Calculated properties

## MnFe₃ (space group P4/mmm)
DFT-PBEsol results
density of states within about 0.2 eV of the Fermi level: 1.036 states/eV per atom
mean Fermi velocity: 2.418 10⁵ m/s
spin polarisation near the Fermi level: 41.88 %
largest spin moment on one atom: 2.251 μB

## Al₂SnO₅ (space group P1̄), (001) biaxial strain, ε = -0.8%
DFT-PBE results
lattice constant a: 5.783 Å
lattice constant b: 7.506 Å
lattice constant c: 8.537 Å
density: 4.814 g/cm³
mean distance to the nearest neighbour: 1.899 Å
shortest distance from O to its first shell of neighbours: 1.876 Å

## wurtzite zinc(II) oxide (space group P6₃mc)
DFT-PBEsol results
lattice constant a: 3.231 Å
lattice constant c: 5.216 Å
density: 5.730 g/cm³
mean distance to the nearest neighbour: 1.970 Å
shortest distance from Zn to its first shell of neighbours: 1.970 Å
longest distance from Zn to its first shell of neighbours: 1.977 Å
experimental value: a = 3.249, c = 5.204 Å (wurtzite), density 5.6 g/cm³ (pigment)

## BaCO3 (space group C2/m)
DFT (LDA) results
shortest distance from Ba to another atom: 2.592 Å